Computed values

Crystal & Symmetry & Case & Theory & Remark & Result \\
\hline
In₂Al₄As₄BiP & #156 & 2/2 SL & GGA-PBEsol & - & volume 25.3 Å³/atom \\
GaAlAsP & P-4m2 & 4 + 4 superlattice & GLLB-SC & doubtful & mean electron mass 0.34 m_e \\
ScInO3 & P63/mmc & - & GGA-PBE & doubtful: it includes the strain energy of another functional's geometry & energy of formation -2.48 eV/atom \\
BiSbSe₂Te & - & 2D sheet, bilayer, parallel stacking, Se over Se & HSEsol & - & calculated band gap 1.11 eV \\